Computed values

1. iridium monosilicide (#62), tantalum impurity atoms dissolved, chemical potentials bounded by the elemental phases or spontaneous vacancy formation, competing compounds not considered: r2SCAN meta-GGA (remark: this method missed its lab check; this route is in doubt) activation energy for Ir-vacancy-mediated diffusion at equilibrium under Ir-rich conditions, referenced to the most stable site 6.07 eV, activation energy for Ir-vacancy-mediated diffusion at equilibrium under Si-rich conditions, referenced to the most stable site 3.50 eV